Calculated properties

Within PBEsol, Si: silicon with 2 Si removed, in charge state +1, structure 0b5662 is found to have an energy from the start of -1.20 eV.